Simulation summary

Formula  Symmetry  Theory  Single-crystal elastic constant C44 [GPa]  Single-crystal elastic constant C55 [GPa]  Single-crystal elastic constant C66 [GPa]  Single-crystal elastic constant C15 [GPa]  Single-crystal elastic constant C25 [GPa]  Single-crystal elastic constant C35 [GPa]
VMnLa2S6  #14  DFT (r2SCAN)  50.1  37.3  16.3  -1.6  0.3  -3.6